Calculated properties

- SnSiO4 (I4_1/amd, #141): SevenNet-0 (machine-learned potential) ΔHf -2.12 eV atom⁻¹
- VS2 (vanadium(IV) sulfide) (P-3m1, #164), two-dimensional crystal, thickness 1 layer: LDA (remark: doubtful: it includes the strain energy of another functional's geometry) ΔHf -1.01 eV atom⁻¹
- Fe2CoNiB4 (Pm, #6): PBE (remark: doubtful: it includes the strain energy of another functional's geometry) ΔHf -0.33 eV atom⁻¹
- TaNbN2 (Pmm2, #25): PET-MAD-S 1.6 (machine-learned potential) ΔHf -1.37 eV atom⁻¹
- MoB4 (molybdenum tetraboride) (Immm, #71): PBE (remark: doubtful: it includes the strain energy of another functional's geometry) ΔHf -0.17 eV atom⁻¹
- InGaSe2 (Pm, #6), two-dimensional crystal, thickness 1 layer: SevenNet-l3i5+D3(BJ) (machine-learned potential) ΔHf -0.45 eV atom⁻¹
- BaSrF4 (P4/nmm, #129): r²SCAN ΔHf -4.22 eV atom⁻¹
- SnPt2S2Se4 (C2), sheet, 1 layer: rev-vdW-DF2 ΔHf -0.35 eV atom⁻¹